First-principles data

cubic As1 In1 in F-43m, γ-line for a rigid shift of 1/6[11-2] on the (111) plane, glide set, ε_⊥ = +3% (tension positive), work against the corresponding fixed normal stress included
functional: LDA on r2SCAN geometries
remark: not checked against measurements
unstable stacking-fault energy, relaxed only along the normal: 992 mJ/m²
GSFE at full slip (normal relaxation only): 34.7 mJ/m²

gas-phase dissociative electron attachment e⁻ + Pd(allyl)(NH2) → Pd(allyl)⁻ (rearranged) + NH2
functional: ωB97M-V//ωB97X-D3(BJ)
remark: not checked against measurements
thermodynamic energy threshold E_thr at 0 K: 1.94 eV

Si(SiH3)Cl → SiCl + SiH3 (gas phase)
functional: CCSD(T)//ωB97X-D3(BJ)
remark: not checked against measurements
ΔE_diss(0 K): 2.42 eV

gas-phase ion-pair formation e⁻ + AlH2(NEtMe) → AlH2⁻ + NEtMe⁺ (rearranged) + e⁻
functional: PBE0-D3(BJ)//ωB97X-D3(BJ)
remark: not checked against measurements
thermodynamic energy threshold E_thr at 0 K: 8.09 eV

amorphous InGaZnO4 cooled from the melt at 270 K/ps, In atom (bonded to 5 O at 2.07 to 2.32 Å), defect-free, melt-quenched sample 6
functional: r²SCAN
remark: such values missed their lab check, which had only other elements; a learned potential made the glass
¹¹⁵In NMR quadrupolar coupling parameter C_Q: -283 MHz
EFG asymmetry parameter η: 0.70

gas-phase reaction Zn(C2H5)F → ZnF + C2H5
functional: a collision-limit estimate on ωB97M(2)//PBE0-D3(BJ) with Lindemann falloff
remark: not checked against measurements
log10 of the upper limit to the rate constant in s⁻¹ at 300 °C in 100 Pa of N2: -9.1

gas-phase reaction Si(OCH3)3(CH2CH2CH3) + SiH3NHSiH3 → Si(OCH3)2(N(SiH3)2)(CH2CH2CH3) + CH3OH, second reactant: a molecular model of an imide bridge; surface modeled: silicon nitride
functional: ωB97M-V//ωB97X-D3(BJ)
Eckart κ(T) for the highest transition state at T = 100 °C: 1.5
Eckart κ(T) for the highest transition state at T = 200 °C: 1.3
Eckart κ(T) for the highest transition state at T = 300 °C: 1.2
Eckart κ(T) for the highest transition state at T = 400 °C: 1.1

monoclinic HfO2 in P21/c, oxygen monovacancy (VO), charge +1, spin 1/2, on the O site with 3 Hf at a mean 2.08 Å, about C1 symmetry, nucleus: Hf with 6 O at 2.03 to 2.22 Å, with the most spin
functional: HSE06
remark: hardly checked against measurements for such a metal; the orbital term is left out, and may be large; the isotropic part lacks core polarization
A_iso(¹⁷⁷Hf): 142 MHz
¹⁷⁷Hf anisotropic hyperfine parameter b (A∥ = a + 2b): 12.4 MHz

CH2CHC* + O* → CHCHC* + OH* on Co(0001)
functional: optB88-vdW//rev-vdW-DF2
remark: not checked against measurements
ΔE_rxn (species adsorbed separately): 0.28 eV

clean (110) surface of RuAl, surface Ru atom (bonded to 6 Al and 4 Ru, and to Cl of the adsorbate; 0.1 Å above the adsorbate-free surface's top heavy atom; one of 3 alike) beside reacted TaCl5 (split into Cl4Ta (on Al and Ru) and Cl (on Al and Ru)), surface concentration Γ = 1.00 nm⁻²
functional: r2SCAN ΔSCF on r2SCAN+rVV10 geometries
remark: its lab check passed, but had no case like this; its calibration, in a metal, may not carry over; other products may be lower
BE(Ru 3d5/2) relative to the Fermi edge with single-line experimental calibration: 278.69 eV

Al,Sc-codoped polar orthorhombic (Pca2_1) HfO2 with Al on 6.25% and Sc on 6.25% of the cation sites and compensating vacancies on 3.12% of the O sites, cell and ions relaxed to zero stress, single Hf28Al2Sc2O62 SQS cell
functional: r2SCAN+rVV10
Q_Bader(Al), mean: 2.59 e
Q_Bader(Hf), mean: 2.73 e
Q_Bader(Sc), mean: 2.13 e
Q_Bader(O), mean: -1.38 e

gas-phase ion-pair formation e⁻ + Si(NH2)(OMe)2 → Si(OMe)2⁺ + NH2⁻ + e⁻
functional: PBE0-D3(BJ)//ωB97X-D3(BJ)
remark: not checked against measurements
thermodynamic energy threshold E_thr at 0 K: 10.41 eV

ZrSb2 in Pnnm, r2SCAN structure, axes c < a < b
functional: r²SCAN
ballistic conductance per unit area across the (111) plane: 0.0898 ×10¹⁵ S/m²

C in Fd-3m, Sb on C's site at the coherent twin boundary on (111), charge +1
functional: r²SCAN
remark: not checked against measurements
ΔE_seg (site adjacent to the fault plane, nearest position, negative = segregation favored): -0.459 eV

molybdenum (321) surface with adsorbed HCOO, in-plane cell area 1.11 nm²
functional: optB88-vdW//rev-vdW-DF2
adsorbate formation energy, averaged over all adsorbates at 10.8/nm², with respect to H2O(g), CH4(g) and H2(g): 0.51 eV
adsorbate formation energy, averaged over all adsorbates at 11.7/nm², with respect to H2O(g), CH4(g) and H2(g): 0.66 eV

gaseous TiOCl, name: chlorooxotitanium
functional: B2GP-PLYP-D3(BJ)//ωB97X-D3(BJ)
remark: not checked against measurements
vertical ionization potential: 8.24 eV
adiabatic ionization energy (AIE): 7.78 eV
vertical electron affinity: 1.33 eV
adiabatic electron affinity E_ea: 1.46 eV
vertical detachment energy of the anion: 1.50 eV